r²SCAN predicts that SrAgBr in P4/nmm has a transparency bandwidth above the lowest plasmon energy of 0.00 eV, a spectral width of the hyperbolic region of 1.79 eV, a metric chroma (C*) of 22, a lightness in CIE L*a*b* colour space of 77, an a* of -9 and a yellowness (b*) of 20.

r2SCAN+rVV10 gives Zn4SBr6 in F-43m a magnetization M of 0.0 μB per atom.

r²SCAN gives ordered MgIn₀.₅Ga₀.₅ in Pmma (NSP calculation) a ΔE_f of -0.1 eV/atom.

a calculation of effective masses (r2SCAN on HSE06's structure, without spin-orbit coupling) predicts that ordered Mg₀.₅Zn₀.₅O in Pmc2₁ has a smallest principal effective mass of holes of 1.29 m0, a maximum eigenvalue of the hole effective-mass tensor of 18.84 m0, a splitting between the top two valence bands at the VBM of 0.03 eV, a minimum energy separation to the next conduction band for states near the CBM of 3.95 eV and a smallest energy separation to the next band among states near the valence band maximum of 0.01 eV.